DFT results

When a zb-BN layer (thickness d = 9 µm, doping N = 2 × 10¹⁵ cm⁻³) is calculated with PBE bands corrected to HSE06 with PBE electron-phonon scattering, in an energy-diffusion equation, the field at which the electron impact ionization coefficient reaches 10⁴ cm⁻¹ is 7.37 MV/cm.